{"formula": "monoclinic gallium(III) oxide", "case": "As interstitial defect (As_i), defect charge +5, excluding free-carrier scattering, n_def = 1×10²⁰ cm⁻³, cell with b < c < a", "xc": "r2SCAN + T-matrix and Boltzmann transport", "remark": "this method missed its lab check on dopants that give free carriers; the defect's scattering is probably a little low", "κ_ph (∥ a, 300 K) [W/(m·K)]": 9.59, "lattice thermal conductivity along the b axis at 300 K [W/(m·K)]": 13.2, "phonon thermal conductivity normal to the (001) plane at 300 K [W/(m·K)]": 11.9}